compound	case	method	nearest-neighbour Rh_ads–Si_surf distance [Å]	longest Rh–C bond in the adsorbed species [Å]	longest intra-adsorbate C-C bond length [Å]
RhCp adsorbed on Si-terminated MnP-type RhSi(011) (axes b < a < c) precovered with 15.2 Si per nm²	1.58 nm² cell	rev-vdW-DF2	2.28	2.31	1.44